Computed values

the reactant complex of the gas-phase protolysis TaBr2F3 + HF → TaBrF4 + HBr, singlet
functional: ωB97X-D3(BJ)
separation of the hydrogen and bromine atoms between which the reaction forms a bond: 2.45 Å
Mayer bond index of the H-Br bond that the reaction creates: 0.06

CuAu-I ordered In0.5Ga0.5As, Si_In–Be_Ga center, In and Ga in alternate (001) planes (the real alloy is mostly random), charge 0, C1 symmetry, local vibrational mode: the 6th highest of 6
functional: r²SCAN
²⁸Si→³⁰Si isotope shift of the harmonic frequency for the defect's Si atom: -8.3 cm⁻¹

all-amorphous Al2O3-on-In3GaZn2O8 stack, O atom (bonded to 3 Al at 1.77 to 1.87 Å; 2.5 Å from the defect's centre; 2.7 Å into the amorphous Al2O3 from the interface) at an O vacancy (charge 0; 3.3 Å into the amorphous Al2O3 from the interface) in a stack
functional: PBEsol ΔSCF on HSE06 geometries
remark: atoms' shifts narrowly missed their lab check; one small model of the interface
O 1s chemical shift from the average binding energy in the bulk-like region of the amorphous Al2O3 in the absence of the defect: 0.09 eV
initial-state O 1s CLS vs. the mean line of the defect-free a-Al2O3 interior: 0.52 eV
final-state contribution to the O 1s core-level shift relative to the mean line inside defect-free amorphous Al2O3: -0.43 eV

reaction cyclo[C(CHCH2)CHCHCHCH]* → cyclo[C(CCH2)CHCHCHCH]* + H* on Ni-terminated δ-Ni2Si(100) (axes b < a < c) precovered with 15.3 Si per nm², in-plane cell area 1.05 nm²
functional: RPBE//rev-vdW-DF2
remark: the barrier may be too high, as the path starts above the reactants' lowest state
intrinsic activation energy of the surface step, from the adsorbed reactant: 1.85 eV
ΔETS relative to the clean surface (gas-phase reference for both): 1.36 eV

ordered Hf0.5Zr0.5O2 (Pc, No. 7), Pt_Hf defect, polar orthorhombic phase, Hf and Zr in alternate (001) planes, charge +1, spin 1/2, about C1 symmetry, nucleus: O with 1 Pt at 1.97 Å and 2 Zr at 2.06 to 2.22 Å, 2.91 Å from the atom with the most spin
functional: PBEsol on HSE06 geometries
a_iso(¹⁷O): -6.63 MHz
electron–nuclear dipolar coupling constant T for ¹⁷O (A∥ = A_iso + 2T): -8.50 MHz
¹⁷O quadrupolar coupling constant CQ: -7.58 MHz
net spin within the atom's Voronoi cell: 0.050 electrons

elementary step Hf(NH)F* → HfF* + NH* on HfN(100) with mixed Hf/N termination
functional: harmonic transition-state theory on rev-vdW-DF2
remark: this method missed its lab check on barriers; the saddle has no imaginary mode on a rigid slab
log10 of the forward rate constant in s⁻¹ at 200 °C: -15.2
log10 of the forward rate constant in s⁻¹ at 300 °C: -10.3
log10 of the forward rate constant in s⁻¹ at 400 °C: -6.8
log10 of the reverse rate coefficient in s⁻¹ per surface site at 300 °C, for unit coverages of the reacting species: 9.4

amorphous form of Ga2O3, O atom (bonded to 3 Ga; 3.10 Å from the defect) at an O vacancy (charge +2; the missing O was bonded to 3 Ga; nearest metals Ga at 1.9 Å, Ga at 1.9 Å, Ga at 2.0 Å, Ga at 3.1 Å and Ga at 3.2 Å)
functional: r²SCAN
remark: not checked against measurements; a learned potential made the glass; without the cell's charged background, about 0.2 eV higher per unit of positive charge; with the core hole its sign may differ
initial-state chemical shift of the O 1s binding energy from its mean in the defect-free film: 0.32 eV
initial-state contribution to the O 1s binding energy shift, referenced to the same atom with no defect present: 0.53 eV

the reaction Rh(CH2CHCHCH2)(Cp)* + O* → Rh(CH2CHCHCH2)* + cyclo[CH(O)CHCHCHCH]* on Rh(111) precovered with 10.2 O per nm², 1.57 nm² cell
functional: harmonic transition-state theory on RPBE//rev-vdW-DF2
remark: an adsorbate's ring lies on the surface, and has nearly left its metal; the barrier may be too high, as the path starts above the reactants' lowest state; the barrier may be too low, as DFT didn't follow the whole path; DFT didn't follow the whole path; may be too fast, as any rise to the separated fragments isn't counted
log10 of the forward reaction rate per site in s⁻¹ at unit coverages and 200 °C: -7.1
log10 of the forward reaction rate per site in s⁻¹ at unit coverages and 300 °C: -3.5
log10 of the forward reaction rate per site in s⁻¹ at unit coverages and 400 °C: -1.0

diffusion of the pair of substitutional Mg and a vacancy on Si sites along the coincidence interface of tetragonal MoSi2(110) with Ti-terminated TiN(111), 4:9 coincidence cell, rotation angle 0.1°, TiN strained by 0.9% and 0.6%
functional: RPBE
remark: the same calculation in r2SCAN missed its lab check; an idealized interface; may be too low, as the bulk's cell is small
migration barrier in the easiest direction minus the bulk's, plus the segregation energy: -0.15 eV

intermediate of the gas-phase ligand exchange Mo(CH2CHCH2)Cp(CO)2 + AlH(CH3)2 → MoHCp(CO)2 + Al(CH2CHCH2)(CH3)2, singlet state, old and new bonds both present
functional: ωB97X-D3(BJ)
r_Mo–C (bond cleaved in the reaction): 2.29 Å
Mo–C Mayer BO (bond cleaved in the reaction): 1.24
r_Al–H (bond cleaved in the reaction): 1.77 Å
Al–H Mayer BO (bond cleaved in the reaction): 0.26
separation of the molybdenum and hydrogen atoms between which the reaction forms a bond: 1.75 Å
Mayer bond index of the Mo-H bond that the reaction creates: 0.62

HfO2 (Pca2_1, No. 29), Y_Hf defect, charge 0, spin 1/2, about C1 symmetry, nucleus: Hf with 7 O at 2.05 to 2.20 Å, 3.18 Å from the atom with the most spin
functional: HSE
remark: a lower, rearranged state exists; the defect's images may have set the spin's place; the electron may be partly the host's own; the isotropic part lacks core polarization
¹⁷⁷Hf HFC principal value Aii (lowest in magnitude): -6.78 MHz
intermediate-magnitude principal value of the ¹⁷⁷Hf hyperfine tensor: -7.17 MHz
¹⁷⁷Hf principal hyperfine coupling constant (largest in magnitude): -7.73 MHz

hydroxylated α-Al2O3(0001), with 15.3 bridging OH per nm², then modified (added HCl: 0.7 per nm²), recoil ejection of Cl from the surface, kick along the outward normal to the Cl atom, which has no covalent bonds to the surface and is outermost, 1.37 nm² cell at 0 K
functional: PBEsol on r2SCAN geometries
remark: not checked against measurements; it's an ion on the surface but leaves neutral, so this includes moving an electron
energy cost of removing a neutral chlorine atom with all atomic positions fixed: 5.69 eV